{"compound": "MoWTaTi", "space_group": "F-43m, #216", "system": "neutral molybdenum antisite on the tungsten site (Mo_W), 32-atom host supercell, chemical potentials taken from the elemental phases", "method": "hybrid DFT (HSE06)", "remark": "doubtful: it includes the strain energy of another functional's geometry", "defect formation enthalpy ΔH_f [eV]": -0.3}
{"compound": "AgCa₂", "system": "thin (10-10)-oriented layer, t ≈ 7 Å, outermost Ca atoms replaced with La", "method": "optB86b-vdW", "work function φ [eV]": 3.0}
{"compound": "Ba2Y2LiCuSe6", "space_group": "Pm", "method": "DFT (PBEsol)", "m_e* [m0]": 0.49}
{"compound": "(10-10)-oriented FeMn₃ surface", "space_group": "P6₃/mmc, #194", "system": "12.7 Å thick layer", "method": "DFT (PBEsol)", "remark": "doubtful", "γ_surf [J/m²]": 3.3}
{"compound": "ZnV₇", "space_group": "R-3m, #166", "method": "HSEsol", "density of states within about 0.4 eV of the Fermi energy [states/eV per atom]": 0.788}
{"compound": "Ba4Sr5Ir", "space_group": "I4/mmm", "method": "r2SCAN+SOC", "density of states within about 0.4 eV of the Fermi energy [states/eV per atom]": 1.082}
{"compound": "SnSi₅C₆", "space_group": "Pmm2, #25", "system": "neutral tin vacancy (V_Sn), 48 atoms per supercell", "method": "DFT (PBEsol)", "calculated gap between the highest occupied and lowest unoccupied levels [eV]": 0.167}
{"compound": "ordered CdS₀.₅Se₀.₁₂₅Te₀.₃₇₅", "space_group": "Cm, #8", "method": "DFT (LDA)", "calculated gap between the highest occupied and lowest unoccupied levels [eV]": 0.057}